Calculated properties

1. the transition state of the gas-phase protolysis Sn(CH3)I3 + HI → SnI4 + CH4, singlet path: ωB97X-D3(BJ) absolute frequency of the imaginary mode 1296 cm^-1, sum of Hirshfeld charges on the atoms of the first reactant 0.18 e
2. transition structure for formation of Al(CH3)ClI and SiH2ICH3 via gas-phase ligand exchange of Al(CH3)2Cl with SiH2I2, on the singlet surface: ωB97X-D3(BJ) absolute frequency of the imaginary mode 219 cm^-1, Al···Si separation in the additional bonding contact between the reactants 2.83 Å, Mayer bond order of the additional Al–Si bond between the two reactants 0.16, sum of Hirshfeld charges on the atoms of the first reactant -0.01 e
3. transition state of the gas-phase oxidative addition TaHCp2 + SiH4 → TaH2(SiH3)Cp2, triplet channel, reaction step 1 of 2: ωB97X-D3(BJ) absolute frequency of the imaginary mode 278 cm^-1, H···Si separation in the additional bonding contact between the reactants 2.06 Å, Mayer bond order of the additional H–Si bond between the two reactants 0.19, sum of Hirshfeld charges on the atoms of the first reactant 0.21 e, total spin population on the atoms of the first reactant 1.69
4. protolysis transition state (ReF6 + (CH3)2NNH2 → Re(CH3N(CH3)NH)F5 + HF, gas phase), on the doublet surface: ωB97X-D3(BJ) absolute frequency of the imaginary mode 886 cm^-1, sum of Hirshfeld charges on the atoms of the first reactant -0.55 e, total spin population on the atoms of the first reactant 1.01
5. transition state of the gas-phase protolysis Rh(EtCp)(chd) + HCl → Rh(chd)Cl + EtCpH, singlet path; EtCpH: 1-ethylcyclopentadiene, chd: 1,3-cyclohexadiene: ωB97X-D3(BJ) absolute frequency of the imaginary mode 222 cm^-1, sum of Hirshfeld charges on the atoms of the first reactant 0.49 e
6. MoOCl3 + Si2Cl6 → MoO(SiCl3)Cl2 + SiCl4 silylation transition state in the gas phase, on the doublet surface: ωB97X-D3(BJ) absolute frequency of the imaginary mode 101 cm^-1, Mo···Cl separation in the additional bonding contact between the reactants 2.72 Å, Mayer bond order of the additional Mo–Cl bond between the two reactants 0.34, Mo···Si separation in the additional bonding contact between the reactants 3.01 Å, Mayer bond order of the additional Mo–Si bond between the two reactants 0.22, sum of Hirshfeld charges on the atoms of the first reactant -0.05 e